Calculated properties

At the r²SCAN level, Ag solute at the Σ13 (431)/[-111] symmetrical tilt grain boundary of bcc Mo (one impurity atom per 1.01 nm²) (remark: this method missed its lab check) shows a segregation energy from a substitutional site in bulk Mo (negative if bound) (most stable site) of -0.73 eV.